Simulation summary

Calculations on BaAgZn<sub>2</sub>Ga intermetallic (Imm2) with HSE06 (remark: doubtful: it includes the strain energy of another functional's geometry) yield an E<sub>form</sub> of -0.25 eV atom⁻¹.